First-principles data

Calculations on a (210)-oriented indium germanate surface (Fd-3m, cubic) with r2SCAN+rVV10 yield a semilocal ionisation energy of 7.27 eV and a semilocal electron affinity of 5.17 eV.